DFT results

harmonic transition-state theory on RPBE//rev-vdW-DF2 predicts that the reaction Rh(Cp)* + O* → Rh(cyclo[CCHCHCHCH])* + OH* on Rh(100) (remark: an adsorbate's ring lies on the surface, and has nearly left its metal) has a 300 °C reverse rate constant per site at unit coverages, log10(k/s⁻¹) of 2.9.

harmonic transition-state theory on RPBE//rev-vdW-DF2 predicts that the reaction Mo(PhMe)2* → Mo(PhMe)* + PhMe* on Mo(110) (remark: an adsorbate's ring lies on the surface, and has nearly left its metal; the path may rise further; only an estimate, as no saddle converged) has a 300 °C reverse rate constant per site at unit coverages, log10(k/s⁻¹) of -16.9.

harmonic transition-state theory on rev-vdW-DF2 predicts that the reaction O2* → 2 O* on Ru(10-15) precovered with 0.6 cymene per nm² (1.69 nm² cell, cymene: p-cymene) (remark: this method missed its lab check on clean surfaces' barriers; the search may have missed a lower arrangement of the layer) has a 300 °C reverse rate constant per site at unit coverages, log10(k/s⁻¹) of -18.6.

harmonic transition-state theory on r2SCAN+rVV10//rev-vdW-DF2 predicts that the reaction Mo(C6H6)* → Mo(cyclo[CCHCHCHCHCH])* + H* on Si-terminated Mo3Si(110) precovered with 17.7 Si per nm² (simulation cell of 1.35 nm² in the surface plane) (remark: the same calculation in rev-vdW-DF2 missed its lab check on clean surfaces' barriers; the surface itself rearranges; the layer rearranges into a lower form than its reference; the barrier may be far too high, as the path may not begin at the reactant's lowest pose; the search may have missed a lower arrangement of the layer; the barrier may be too low, as DFT didn't follow the whole path) has a 300 °C reverse rate constant per site at unit coverages, log10(k/s⁻¹) of -4.3.